First-principles data

hexagonal NbN in P-6m2, Rh solute, element-rich limits at μi = μi(pure element) or where a vacancy formation energy reaches zero, other compounds neglected by r²SCAN (remark: this method missed its lab check; this route is in doubt) => equilibrium activation energy of diffusion by N vacancies, from its most stable site (Nb-rich) 6.95 eV, equilibrium activation energy of diffusion by N vacancies, from its most stable site (N-rich) 14.93 eV
(101) face of alpha-cristobalite SiO2 carrying 4.9 hydroxyls per square nanometre as single silanols, O atom (in C10H24N3O3W; bonded to O and C) of the adsorbed product of the step O-W(NtBu)2(NMe2)* + O3 → O-W(NtBu)2(NMeCH2-OOOH)* (earlier: W(NtBu)2(NMe2)2 binds at O-H and loses NMe2 as HNMe2), θ = 0.61 nm⁻² by HSE06 ΔSCF on r²SCAN+rVV10 geometries (remark: its lab check passed, but had no case like this; the product may have lower forms; less sure, as electrons probably drifted into a level that the hole pulls down) => core-level O 1s binding energy (from the vacuum level of the adsorbate-free surface, calibrated to one measured line) 539.49 eV, core-level O 1s binding-energy shift (relative to the substrate's own line) 1.54 eV
the reaction Si3H8* + Cl* → SiH3SiH2SiH2* + HCl* on Si/Ti-terminated Ti5Si3(0001) by rev-vdW-DF2 (remark: not checked against measurements; the program warned about an electronic state; an adsorbate has partly split) => reaction energy (each species adsorbed separately) 1.73 eV
N at the Σ3 (111)[1-10] symmetric tilt grain boundary in bcc W, interstitial, 1.44 solute atoms per nm² by LAK + Landauer transport (remark: the same calculation in r2SCAN missed its lab check on pure metals' clean boundaries; may not be converged) => specific resistance added to the clean boundary's -0.13 fΩ m², specific resistance 1.55 fΩ m², mean electron reflection probability 53.3 %, Landauer conductance per area 0.3444 ×10¹⁵ S/m²
short-circuited Ir/o-Hf0.5Zr0.5O2/Ir heterostructure (polar Pca2_1 phase, all layers (111)-oriented), 6 cation planes thick, ordered alloy, fcc Ir strained to fit the film, abrupt single-domain model, polarization counted from cubic fluorite, with 1/2 O removed and 1/2 N added for each outermost cation at its top interface, polarized away from the top interface by TASK on r²SCAN+rVV10 geometries (remark: not checked against measurements) => shift of the top interface's electron barrier from the stoichiometric interface's -0.18 eV
AlN:Be,Ge (4.17 and 4.17 cat%, respectively), layered hexagonal structure with the layers fixed flat, 0 GPa, Al44Be2Ge2N48 quasirandom supercell, single configuration by r²SCAN+rVV10 => volume per cation site 19.31 Å³, c/a ratio 1.274
bare tetragonal SrTiO3(001), SrO-ended, ordered monolayer of the thiol C6H6S (R-SH → RS* + H*, R = phenyl, H* on a surface anion), 4.95 molecules per nm², 3 per cell by rev-vdW-DF2 (remark: this kind of calculation missed its lab check; such tilts were far too large; protons moved, so the layer isn't quite the equation's product) => mean tilt of the tails from the surface normal 26.3 degrees
pristine p(2×2)-reconstructed Ge(100) with buckled dimers, surface Ge atom (bonded to 2 Ge, and to N of the adsorbate; 0.2 Å above the adsorbate-free surface's top heavy atom) beside reacted NH (inserted into a surface Ge-Ge bond), θ = 0.78 nm⁻² by r²SCAN on r²SCAN+rVV10 geometries (remark: other products may be lower) => Bader charge of Ge (ground state) 0.56 e, Bader charge of Ge (with the core hole, counting its charge) 0.48 e
beta-Ga2O3, carbon dopant on an oxygen site paired with the oxygen vacancy (C_O–V_O), charge -1, spin 1/2, on the O site with 3 Ga at a mean 1.91 Å and the O site with 4 Ga at a mean 2.01 Å, about Cs symmetry, nucleus: O with 3 Ga at 1.83 to 1.95 Å, 4.31 Å from the atom with the most spin by DD-PBE0 on HSE06 geometries (remark: this charge is never the stable one) => isotropic ¹⁷O hyperfine coupling a -6.30 MHz, axial ¹⁷O hyperfine coupling b (A∥ = a + 2b) -0.72 MHz, quadrupole coupling eQVzz/h of ¹⁷O 5.19 MHz, net spin on the atom (in its Voronoi cell) 0.004 electrons
θ-Al2O3, hydrogen at an interstitial site paired with hydrogen at an interstitial site (H_i–H_i), charge -1, spin 1/2, about C1 symmetry, nucleus: O with 3 Al at 1.76 to 1.86 Å, 2.34 Å from the atom with the most spin by DD-PBE0 on HSE06 geometries (remark: this charge is never the stable one) => isotropic ¹⁷O hyperfine coupling a -31.8 MHz, axial ¹⁷O hyperfine coupling b (A∥ = a + 2b) -7.17 MHz, quadrupole coupling eQVzz/h of ¹⁷O 3.80 MHz, net spin on the atom (in its Voronoi cell) 0.040 electrons
HfZrO4 in Pc, Al on Zr's site next to N on O's site, polar orthorhombic phase, Hf and Zr in alternate (001) planes, charge +1, spin 1/2, on the O site with 1 Hf and 2 Zr at a mean 2.11 Å, about C1 symmetry, nucleus: O with 2 Hf at 2.03 to 2.13 Å and 1 Zr at 2.11 Å, 2.61 Å from the atom with the most spin by r²SCAN on HSE06 geometries => quadrupole coupling eQVzz/h of ¹⁷O 1.52 MHz, net spin on the atom (in its Voronoi cell) 0.031 electrons
a-Al2O3/a-InGaZn4O7 stack, O atom (bonded to 2 Al at 1.78 to 1.81 Å and 1 Zn at 2.20 Å; 4.1 Å from the defect's centre; 0.6 Å into the amorphous Al2O3 from the interface) at an O vacancy with 2 N in place of 2 O beside it (charge +3; spin moment 1 μB; 1.3 Å into the amorphous Al2O3 from the interface) in a stack by HSE06 ΔSCF (remark: atoms' shifts narrowly missed their lab check; one small model of the interface; the mean of any spin-split line; includes a wider rearrangement of the stack; atoms move off their sites) => core-level O 1s binding-energy shift (relative to the mean line inside the amorphous Al2O3 without the defect) 0.48 eV
amorphous mixed oxide of indium, gallium and zinc in the atomic proportions 4:1:1, O atom (bonded to 3 In and 1 Zn; 2.02 Å from the defect) at an O vacancy holding two H (charge +2; as one H on metal and a hydroxyl; the missing O was bonded to 3 In; nearest metals In at 2.1 Å, In at 2.1 Å, In at 2.2 Å, In at 3.0 Å and In at 3.5 Å) by LAK on r²SCAN geometries (remark: such values missed their lab check; a learned potential made the glass; the structure isn't a minimum in HSE06; the sign means little, as η is near 1) => quadrupole coupling C_Q of ¹⁷O 1.82 MHz
cubic MgO in Fm-3m, boron dopant on a magnesium site paired with a nitrogen dopant on an oxygen site (B_Mg–N_O), charge -2, atom: Mg with 5 O at 2.06 to 2.15 Å, 1 N at 2.17 Å and 1 B at 2.51 Å, 2.2 Å from the defect by r²SCAN ΔSCF (remark: such values missed their lab check, which had only other elements; the frozen core may make Mg's shifts 10 to 20% too large) => core-level Mg 2p binding-energy shift (relative to the perfect crystal) -0.78 eV, initial-state part of the Mg 2p shift (relative to the perfect crystal) -0.69 eV, final-state (screening) part of the Mg 2p shift (relative to the perfect crystal) -0.09 eV
RuOF4 adsorbed on Ru(0001) precovered with 13.8 Al per nm², 1.02 nm² cell by rev-vdW-DF2 (remark: an adsorbed state may be short-lived; it may split as it lands) => net Bader charge on the adsorbate -3.81 e, work function change on adsorption 1.20 eV, highest harmonic wavenumber of the adsorbate 605 cm-1
diamond cubic Si, substitutional indium impurity paired with chromium at an interstitial site (In_Si–Cr_i), charge 0, spin 5/2, about C3v symmetry, nucleus: Si with 4 Si at 2.35 to 2.36 Å, 4.52 Å from the atom with the most spin, mean of 3 alike by PBEsol on HSE06 geometries (remark: the isotropic part lacks core polarization) => isotropic ²⁹Si hyperfine coupling a -4.57 MHz, axial ²⁹Si hyperfine coupling b (A∥ = a + 2b) -0.13 MHz
bilayer of ZrSSe (Se-Zr-S from the bottom) on ZrSe2 in AbC AcB stacking, stacking order: bottom → top, anions: uppercase, in-plane lattices: strained to match by optB86b-vdW (remark: not checked against measurements) => electrostatic potential step (vacuum above minus below) 132.8 mV, interlayer shear mode of rigid layers 14.9 cm-1, interlayer breathing mode of rigid layers 33.9 cm-1
tetragonal HfSiO4 in I4_1/amd, boron dopant on a silicon site paired with a phosphorus dopant on a silicon site (B_Si–P_Si), charge +1, spin 1/2, about Cs symmetry, nucleus: Hf with 8 O at 2.07 to 2.34 Å, 3.91 Å from the atom with the most spin by DD-PBE0 on HSE06 geometries => net spin on the atom (in its Voronoi cell) 0.000 electrons
Be-doped GaAlAs2 (P-4m2, 1.4×10²¹ cm⁻³, 12.5% of Al sites substituted), long-range-ordered alloy, regularly spaced neutral dopants, constrained to the pristine r2SCAN cell, no SO coupling by TASK on r²SCAN geometries (remark: the same calculation in HSE06 missed its lab check) => optical effective mass of the holes 0.497 m_e, unscreened plasma energy 1.95 eV
initially bare amorphous HfO2, then modified (O replaced by 2 Cl: 2.5 per nm²), recoil ejection of HfCl from the surface, kick along the outward normal to the group HfCl as a whole with ligands that it shared with its neighbours, which has 3 Hf-O, 3 Hf-Cl and 1 Cl-Hf bonds to the surface and whose Hf lies 3.63 Å below the highest atom, 1.19 nm² cell at 0 K by r²SCAN (remark: a learned potential made the glass) => mean Bader charge of the Cl bonded to it (before the kick) -0.68 e, mean Bader charge of the Hf bonded to it (before the kick) 2.62 e, mean Bader charge of the O bonded to it (before the kick) -1.27 e
adsorbate-free Ni(111) surface, ordered monolayer of the amine C12H27N (R-NH2 → RNH2*, R = dodecyl), 5.5 × 10¹⁴ molecules/cm², 2 per cell by rev-vdW-DF2 (remark: not checked against measurements; uncertain by about 0.2 μB) => change in the ferromagnetic slab's spin moment on coating -0.2 μB per molecule
bixbyite In2O3 in Ia-3, C on O's site next to Sn on In's site, charge 0, spin 1/2, on the In site with 6 O at a mean 2.18 Å, about C1 symmetry, nucleus: O with 4 In at 2.16 to 2.21 Å, 2.91 Å from the atom with the most spin by HSE => net p spin on the atom (in its PAW sphere) 0.034 electrons
FeAl in Pm-3m, in tension along [100], other stresses relaxed by r²SCAN (remark: a lower, probably false magnetic state was set aside; run without spin, though a magnetic state lies lower at the highest stress; past the first instability in r2SCAN) => true tensile stress (at 7.5% tensile strain) 12.4 GPa, true tensile stress (at 10% tensile strain) 15.6 GPa, true tensile stress (at 12.5% tensile strain) 18.5 GPa, true tensile stress (at 15% tensile strain) 21.0 GPa, true tensile stress (at 17.5% tensile strain) 23.2 GPa, true tensile stress (at 20% tensile strain) 22.3 GPa
an Al vacancy with added H near the interface of amorphous Al2O3 on amorphous InGaZnO4, 1.8 Å into the amorphous Al2O3 from interface 1 by r²SCAN (remark: one site in one model; includes a wider rearrangement of the stack; not checked against measurements) => binding energy (positive if bound) relative to interstitial H 5.2 Å into the amorphous Al2O3 (Fermi level at mid-gap of amorphous InGaZnO4) 1.21 eV, binding energy (positive if bound) relative to interstitial H 5.2 Å into the amorphous Al2O3 (Fermi level at the CBM of amorphous InGaZnO4) 1.21 eV
bare Ti(0001) slab, surface Ti atom (bonded to 9 Ti, and to O of the adsorbate; 0.1 Å above the adsorbate-free surface's top heavy atom; one of 2 alike) beside reacted MeOH (split into CH3O (on Ti) and H (on Ti)), θ = 0.84 nm⁻² by r²SCAN+rVV10 (remark: other products may be lower) => shortest bond length Ti-Ti 2.81 Å, longest bond length Ti-Ti 3.01 Å, bond length Ti-O (to the adsorbate) 2.09 Å
NiAl in Pm-3m, randomly placed P atoms on Al sites, 6.1 per 100 lattice sites, or 12% of the Al sites by r²SCAN on PBEsol geometries => density of states at the Fermi level 0.34 states/(eV atom)
interstitial H in amorphous In-Sn-Zn oxide (In:Sn:Zn = 3:1:2) by HSE06 (relaxed in HSE06) (remark: a learned potential made the glass; not checked against measurements; the RPA puts such levels lower in energy) => standard deviation over samples of the transition level (+1/-1, between each charge's most stable site, counting only the hydride at -1) 0.09 eV
Cu diffusion along the coincidence interface between Rh (111) and the Al-terminated (0001) face of α-Al2O3, 3:1 coincidence cell, rotation angle 30°, Al2O3 strained by -2.2% and -2.2% by r²SCAN (remark: this method missed its lab check; an idealized interface; the cell's two interfaces act on each other across the thin layer) => migration barrier of the pair of substitutional Cu and a vacancy on Rh sites (along [-101]) 1.48 eV, migration barrier of the pair of substitutional Cu and a vacancy on Rh sites (along [1-21]) 1.48 eV, migration barrier of the Cu interstitial or interstitialcy (along [-101]) 1.32 eV, migration barrier of the Cu interstitial or interstitialcy (along [1-21]) 1.32 eV
AlN(10-10) with 1 ML OH atop surface Al and 1 ML H atop surface N (one per site), band of the bend of NH bonded to three Al (mixed with the Mo-O stretch of O bonded to Mo; the highest in wavenumber of 3 such; one mode per cell) at the reacting site after the step O-H* + MoO2Cl2 → O-MoO2Cl* + HCl, cell area 0.9 nm² by r²SCAN+rVV10 (remark: the product may have lower forms) => harmonic wavenumber 992 cm-1
wurtzite GaN in P63mc, Al on Ga's site next to B on Ga's site, charge +1, Cs symmetry, local vibrational mode: the 4th highest of 10 found about its light atoms, mostly of atoms other than the defect's B and Al, in a phonon gap by r²SCAN (remark: its lab check passed, but had no case like this; further local modes may be missing) => harmonic wavenumber 483 cm-1, harmonic wavenumber (¹⁵N in place of ¹⁴N at an N 1.53 Å from the defect's B) 474 cm-1
the reaction Pt(CH2CHCH2)2* → Pt(CH2CHCH2)* + CH2CHCH2* on Si-terminated PtSi(011) (axes b < a < c) precovered with 5.7 I per nm², 1.58 nm² cell by optB88-vdW//rev-vdW-DF2 (remark: the same calculation in rev-vdW-DF2 missed its lab check on clean surfaces' barriers; the layer rearranges into a higher form than its reference, and a lower one may exist) => energy of the transition state relative to the gas-phase reactant -0.51 eV, energy of the transition state less that on the clean surface, both relative to the gas 2.91 eV
hexagonal TaN in P-62m, aluminum at an interstitial site (Al_i) by r²SCAN (remark: not checked against measurements; may not be converged with the cell's size) => solution energy (against bulk Al) 8.16 eV